Calculated properties

## As1 Nb2 O10 Ta1 in Pm, under 8 GPa
r²SCAN results
direction-averaged hole mass m<sub>h</sub> (harmonic mean): 1.622 m_0

## Ag2NiSn in P4/nmm
optB86b-vdW results
calculated energy gap: 0.00 eV

## SnSi7 in P21/m, +1.6% uniaxial strain along [001], other dimensions held
MACE-MPA-0 (machine-learned potential) results
strain-induced change in total energy: 2.579 meV per atom
uniaxial stress (tension positive): 2.319 GPa

## CSi3 in P-4m2, +1.5% shear strain between [100] and [001]
GGA-PBEsol results
electronic DOS in a window of about ±0.2 eV centered on the Fermi energy: 0.148 states/eV per atom
strain-induced change in total energy: 1.111 meV per atom
σ<sub>shear</sub>: 1.626 GPa

## Ca3 Se1 Si1 in Imma
HSE06@PBE results
calculated E<sub>g</sub> (direct): 1.032 eV

## diamond (carbon)
PBE+D3 results
calculated E<sub>g</sub> (direct): 5.629 eV
experimental value: smallest direct gap = 7.3 eV (diamond, 298 K)

## ordered Hf<sub>0.5</sub>Zr<sub>0.5</sub>O<sub>2</sub> in R-3m
GGA-PBEsol results
mean atomic volume: 10.7 Å3/atom

## ordered Ge<sub>0.25</sub>Si<sub>0.75</sub> in P-4m2, under biaxial strain of +3.6% in the (100) plane
GGA-PBEsol results
mean atomic volume: 21.8 Å3/atom